| Compound | Symmetry | Case | measured | Theory | Remark | Result |
|---|---|---|---|---|---|---|
| AgMg2InSe4 | Cm, No. 8 | - | - | r²SCAN+rVV10 | - | mean atomic volume 26.7 Å3/atom |
| Ruddlesden-Popper SrLa2Al2O7 | I4/mmm, No. 139 | temperature: 300 | - | DFT-r2SCAN | - | κ_ph ∥ c (300 K, BTE, r2SCAN) 6.72 W/m·K |
| Zn2PdAuO4 | P2/m | (20-1) surface | - | DFT-r2SCAN | - | γ_surf 1.01 J m⁻² |
| ScV2MoC3H | C2/m, No. 12 | - | - | DFT-r2SCAN | - | volumetric mass density 5.73 g cm⁻³; energy relative to the most stable decomposition products 39 meV per atom; E_coh per atom 6.07 eV atom⁻¹; DOS at the Fermi level 0.42 per eV per atom |
| VWO4 | P2/c, No. 13 | double counting: following, bands: r2scan, kelvin: 600, wavelength: 633 | - | r²SCAN+DMFT at 600 K with no U on the anions, paramagnetic, at long wavelengths | - | long-wavelength index of refraction from dynamical mean-field theory 2.42 |
| P2Te2S | R-3m | - | - | HSE06+D3 | without LO-TO splitting | highest optical phonon frequency at Γ 360 cm⁻¹ |
| AlCr(BO3)2(11-1) | C2/m, No. 12 | - | - | DFT-r2SCAN | - | γ_surf 1.18 J m⁻² |
| Cs2InGaTe4 | I-42m, No. 121 | - | - | r²SCAN+rVV10 | - | ΔH_f -0.89 eV atom⁻¹ |
| 2H-WSe2 | P63/mmc, No. 194 | - | band gap = 1.2 eV (layer-type) | an optimally tuned hybrid with spin-orbit coupling | - | calculated band gap E_g 1.30 eV |
| α-ZrNI | Pmmn | carriers: electrons | - | PBEsol, with HSE06's band energies | - | electron mobility along the highest-mobility axis (full matrix elements) 130 cm²/Vs; electron weighted mobility μ_w (mobility × DOS mass^(3/2)) 100 cm²/Vs; electron momentum scattering time 20 fs; magnitude of the Seebeck coefficient at an electron concentration of 10¹⁸ cm⁻³ in that model 430 μV K⁻¹; percentage of n-type resistivity due to acoustic-phonon scattering, rounded to the nearest 5% 0.00 %; conduction-band density-of-states mass from the HSE06 band structure 1.20 m₀ |
| Hf2InC MAX phase | - | - | density = 11.57 g/cm³ (theoretical density from lattice parameters) | DFT-r2SCAN | - | volumetric mass density 11.42 g cm⁻³; energy relative to the most stable decomposition products -36 meV per atom; E_coh per atom 6.50 eV atom⁻¹; DOS at the Fermi level 0.23 per eV per atom |
| B3N2 | I-43d, No. 220 | - | - | DFT-HSE06 | - | calculated band gap E_g 2.51 eV |